Simulation summary

* CO₂ (carbon dioxide) (P4₂/mnm): PBEsol+D3 average electron effective mass 0.73 m₀
* MgCu2SiSSe3 (Cm), -0.8% biaxial strain in the (001) plane: SCAN+rVV10 average electron effective mass 0.18 m₀
* S₄Se₂Sn₃, 2D form: PBEsol (remark: doubtful) average electron effective mass 0.35 m₀
* BaSrTi₂O₆ (BST50) (P4/mmm), on the lattice of BaSrZr2O6: PBEsol+U average electron effective mass 0.71 m₀
* C20H8S2 (P21/c), at 6 GPa: r2SCAN+D3(BJ) average electron effective mass 2.30 m₀
* C4H6 (C2/m), -0.75% biaxial strain in the (001) plane: r2SCAN average electron effective mass 0.66 m₀
* Ba₂BrI₃ (P3̄m1): r2SCAN (remark: doubtful: two programs disagree under PBEsol) average electron effective mass 0.47 m₀
* zinc mercury selenide ZnHgSe₂ (P4̄m2): r2SCAN (remark: doubtful: the gap is so narrow that the bands may be inverted) average electron effective mass 0.04 m₀
* Bi₄Cs₄HgRb₄Zn (C2/m), at 0.5 GPa: HSE06 average electron effective mass 0.24 m₀
* manganese silicide Mn₄Si₇ (P4̄c2), -0.8% uniaxial strain along [001]: TM (remark: doubtful: the result may have an error that comes from the set-up or the analysis) average electron effective mass 2.89 m₀
* h-BN (P63/mmc), -3.6% uniaxial strain along [1-100]: rev-vdW-DF2 average electron effective mass 0.52 m₀
* GdRbSSe (P2/m): HSE06 (remark: doubtful) average electron effective mass 0.51 m₀
* LT-GePtTi, +0.75% uniaxial strain along [110]: PBEsol (remark: doubtful) average electron effective mass 0.54 m₀
* lanthanum iron rhodium oxide La₂FeRhO₆ (R3̄): HSEsol (remark: doubtful) average electron effective mass 0.76 m₀
* O₆Si₂Sn (C222), -1.2% biaxial strain in the (001) plane: PBEsol average electron effective mass 0.62 m₀
* C7H5Br2NO2 (P-1), +2% uniaxial strain along [010], other dimensions held: r2SCAN+D3(BJ) (remark: doubtful) average electron effective mass 5.98 m₀